DFT results

MoRb2PAs [Immm]
functional: SevenNet-0 (machine-learned potential)
bulk modulus: 46 GPa

rock salt indium nitride
functional: DFT-LDA
bulk modulus: 195 GPa
measured: bulk modulus 170 GPa (rocksalt)

PtCo3Fe4 [Im-3m]
functional: PET-OMat-S (machine-learned potential)
bulk modulus: 162 GPa

TiNbHf2Si4 [Pm]
functional: SevenNet-0 (machine-learned potential)
bulk modulus: 156 GPa

PtZrGe [F-43m]
functional: PET-OMat-S (machine-learned potential)
bulk modulus: 142 GPa

CdAgN [P-6m2]
functional: DFT-LDA
bulk modulus: 107 GPa

L12 Co3W
functional: DFT (PBEsol)
bulk modulus: 305 GPa

FeCo3 [Pm-3m]
functional: DFT (PBE)
bulk modulus: 201 GPa